{"compound": "ordered Mg0.75Cd0.25Te", "space_group": "P-43m", "system": "Se substituting for Te, ordered alloy", "method": "r²SCAN+rVV10", "selenium Bader net charge at a total defect charge of 0 [e]": -1.46}